Calculated properties

The reaction O-H* + AlMe2Cl → O-AlMe2* + HCl (first ligand exchange) on hydroxylated α-cristobalite SiO₂(101) (single silanols, 4.9 OH/nm²) (1.63 nm² cell) was studied in r2SCAN+rVV10, where its length of the new Al-O bond in the product equals 1.75 Å.

The reaction O-AlMe(OiPr)* + H2O → O-Al(OH)(OiPr)* + CH4 (co-reactant's ligand exchange; following O-H* + AlMe2(OiPr) → O-AlMe(OiPr)* + CH4; the grafted Al is bonded to one O and one OH of the surface) on hydroxylated m-HfO₂(-111) with 2.3 terminal and 2.3 bridging OH groups per nm² (1.31 nm² cell) was studied in r2SCAN+rVV10, where its length of the new Al-O bond in the product equals 1.70 Å.